{"formula": "clausthalite (lead(II) selenide)", "case": "(110) biaxial strain, ε = +1.2%", "xc": "r²SCAN", "computed band gap [eV]": 0.61, "experiment": "unstrained PbSe (halite, Fm-3m): band gap 0.27 eV"}